Calculated properties

SrCaLa2In4 (R-3m) was studied in r2SCAN meta-GGA (remark: metallic, and in good metals electrons carry most of the heat), where its K/μ equals 1.93, its v_l equals 3.53 km/s, its v_t equals 1.96 km/s, its Debye velocity equals 2.18 km/s, its Debye temperature T_D equals 207 K and its κ_L,min equals 0.42 W/(m·K).
the Sc-Rh-Al compound ScRh5Al4 (P4/mmm) was studied in r2SCAN meta-GGA, where its cell volume per atom equals 14 Å³/atom.
the sodium chromium titanium selenide Na3Cr2TiSe6 (C2/m) was studied in r2SCAN meta-GGA, where its EFG tensor eigenvalue V_zz for Cr equals 0.70 ×10²¹ V/m², its η_Q(Cr) equals 0.09, its absolute value of the nuclear quadrupole coupling constant of chromium equals 2.54 MHz, its position of the highest-frequency peak in the chromium NQR spectrum equals 1.27 MHz, its EFG tensor eigenvalue V_zz for Ti equals 6.94 ×10²¹ V/m² and its η_Q(Ti) equals 0.08.
the tin tantalum selenide SnTa4Se8 (P63/mmc) was studied in r2SCAN meta-GGA, where its maximum ρλ over the transport axes equals 214 ×10⁻¹⁶ Ω m².